Simulation summary

At the PBEsol level, Cd2Zn2S3Te in R3m, No. 160 ((0001) plane strained biaxially by -3%) (remark: without LO-TO splitting) shows a highest optical phonon frequency at Γ of 335 cm^-1.
At the r2SCAN+D3(BJ) level, SrHfSi2O7 in Cmcm, No. 63 (remark: without LO-TO splitting) shows a highest optical phonon frequency at Γ of 1231 cm^-1.
At the PET-OMAD-S (machine-learned potential) level, ScAlN2 in R-3m, No. 166 (at a pressure of 7.5 GPa) (remark: without LO-TO splitting) shows a highest optical phonon frequency at Γ of 685 cm^-1.
At the PET-OMAD-S (machine-learned potential) level, CdInPSe in R3m, No. 160 (remark: without LO-TO splitting) shows a highest optical phonon frequency at Γ of 301 cm^-1.
At the PBEsol level, ZrPdAg2 in I4/mmm (remark: without LO-TO splitting) shows a highest optical phonon frequency at Γ of 199 cm^-1.
According to PBEsol, Ca2SrHf2O7 in I4/mmm, No. 139 (remark: without LO-TO splitting) has a highest optical phonon frequency at Γ of 754 cm^-1.
At the r2SCAN level, PbSbO2Br in I4mm, No. 107 (remark: without LO-TO splitting) shows a highest optical phonon frequency at Γ of 429 cm^-1.
According to PBEsol, Rb4I3BrF4 in Amm2, No. 38 (remark: without LO-TO splitting) has a highest optical phonon frequency at Γ of 276 cm^-1.
At the MACE-MPA-0 (machine-learned potential) level, Ti6Al2C in Fm-3m, No. 225 (remark: without LO-TO splitting) shows a highest optical phonon frequency at Γ of 544 cm^-1.
At the PET-MAD-S 1.6 (machine-learned potential) level, Ac2Lu2Te5S in Cm (-1.6% biaxial strain in the (010) plane) (remark: without LO-TO splitting) shows a highest optical phonon frequency at Γ of 215 cm^-1.
At the r2SCAN level, ZrRuAl2 in F-43m, No. 216 (remark: without LO-TO splitting) shows a highest optical phonon frequency at Γ of 346 cm^-1.
At the r2SCAN level, NiSn in P6_3/mmc, No. 194 (lattice fixed to that of AuSn) (remark: without LO-TO splitting) shows a highest optical phonon frequency at Γ of 84 cm^-1.